formula; symmetry; theory; result
GaAlSe3; #9; at 0 K, r2SCAN+rVV10; "maximum rij^S 7.16 pm/V; maximum n³r (clamped) 113.7 pm/V; clamped (n³r/ε)_max with ε along the field 10.28 pm/V"
Sb3AsS6; Pmc21; at 0 K, r2SCAN+rVV10; "maximum rij^S 35.42 pm/V; maximum n³r (clamped) 1296.8 pm/V; clamped (n³r/ε)_max with ε along the field 14.95 pm/V"
KVWO6; #9; at 0 K, r2SCAN; "maximum rij^S 44.55 pm/V; max. n³r^S/ε (ε parallel to the field) 16.57 pm/V; maximum clamped electro-optic figure of merit n³r 412.6 pm/V"
KTaSi2O7; #100; at 0 K, r2SCAN; "maximum rij^S 18.55 pm/V; maximum clamped electro-optic figure of merit n³r 101.6 pm/V; max. n³r^S/ε (ε parallel to the field) 10.20 pm/V"
AgVWO6; #9; at 0 K, r2SCAN; "maximum rij^S 54.37 pm/V; max. n³r^S/ε (ε parallel to the field) 18.20 pm/V; maximum clamped electro-optic figure of merit n³r 623.3 pm/V"
rhombohedral boron nitride; -; at 0 K, r2SCAN+rVV10; "maximum rij^S 4.11 pm/V; maximum n³r (clamped) 39.2 pm/V; clamped (n³r/ε)_max with ε along the field 6.30 pm/V"
AgGeTaO5; #15; at 0 K, the Pockels tensor; "maximum rij^S 0.00 pm/V; max. n³r^S/ε (ε parallel to the field) 0.00 pm/V; maximum clamped electro-optic figure of merit n³r 0.0 pm/V"
KTlSe; #11; at 0 K, the Pockels tensor; "maximum rij^S 0.00 pm/V; clamped (n³r/ε)_max with ε along the field 0.00 pm/V; maximum n³r (clamped) 0.00 pm/V"
ZnHfN2; #156; at 0 K, r2SCAN; "maximum rij^S 3.20 pm/V; max. n³r^S/ε (ε parallel to the field) 1.83 pm/V; maximum clamped electro-optic figure of merit n³r 67.3 pm/V"
diarsenic pentaselenide; #43; at 0 K, r2SCAN+rVV10; "maximum rij^S 5.46 pm/V; maximum n³r (clamped) 91.1 pm/V; clamped (n³r/ε)_max with ε along the field 11.57 pm/V"
KAg2SbS4; #121; at 0 K, r2SCAN; "maximum rij^S 6.99 pm/V; maximum n³r (clamped) 97.4 pm/V; clamped (n³r/ε)_max with ε along the field 10.03 pm/V"